Computed values

crystal & space group & functional & states at the Fermi level [per eV per atom] \\
\hline
BiNb₆Te₈ & P-3 & DFT (r2SCAN) & 0.43 \\
Y₈AsP₄S₃ & R-3m & DFT (r2SCAN) & 0.28 \\
MgRu₂Ge₂ & P4/mbm & DFT (r2SCAN) & 0.35 \\
Ca₄PdSn₈ & Pmm2 & DFT (r2SCAN) & 0.50 \\
VIrSi & Pnma & DFT (r2SCAN) & 0.066 \\
ScPd₅Ga & P4/mmm & DFT (r2SCAN) & 0.37 \\
CuZnTe₂ & I-42d & r2SCAN+rVV10 & 0.63 \\
Sc₅Ni₄Ge₄Si₂ & Immm & DFT (r2SCAN) & 0.32 \\
Ti₂Mo & C2/m & DFT (r2SCAN) & 1.00 \\
MgRh2In2 & Imma & DFT (r2SCAN) & 0.28 \\
Ca₃Pd₂Ag & P4/mmm & DFT (r2SCAN) & 0.30 \\
Zr₃Pd₂Pt & P2₁/m & DFT (r2SCAN) & 0.69 \\
D023-VAl₃ & - & DFT (r2SCAN) & 0.49 \\
Sc₂IrIn & P4/mmm & DFT (r2SCAN) & 0.51 \\
Sc2Pt2Ga3Al & Cm & DFT (r2SCAN) & 0.35 \\
V₁₂Pt₃Al & Pmmm & DFT (r2SCAN) & 0.96 \\
Bi₃As & R3m & r2SCAN+rVV10 & 0.092 \\
Ti₃NbB₄ & Amm2 & DFT (r2SCAN) & 0.45 \\
Ti₅Ir₆Ga & Immm & DFT (r2SCAN) & 0.50 \\
Au2AgAl & Imm2 & DFT (r2SCAN) & 0.22 \\
W2AlB2 & P4/mbm & DFT (r2SCAN) & 0.35 \\
Sc₂Ti₂N₃ & C2/m & DFT (r2SCAN) & 0.38 \\
FeRhPtZn & F-43m & DFT (r2SCAN) & 0.83 \\
CaPdAl₉ & P6₃/mmc & DFT (r2SCAN) & 0.31 \\
Ti4NbGa3 & I4/mcm & DFT (r2SCAN) & 0.67 \\
YRh3Ge2 & P63/mmc & DFT (r2SCAN) & 0.36 \\
Sc₂RhPd & Fm-3m & DFT (r2SCAN) & 0.53 \\
IrCuGa₄ & I4₁/amd & DFT (r2SCAN) & 0.37 \\
Cu₂NbSe₄ & P-42m & r2SCAN+rVV10 & 0.59 \\
La2Sc3Pt4 & P21/c & DFT (r2SCAN) & 0.78 \\
Pd₅Bi₂ & Cccm & DFT (r2SCAN) & 0.49 \\
CaIr₂Ge₂ & P4/nmm & DFT (r2SCAN) & 0.40 \\